First-principles data

Rb6BiAs (P4/mmm) was studied in PBE+D3(BJ), where its volume equals 40.7 Å³ per atom.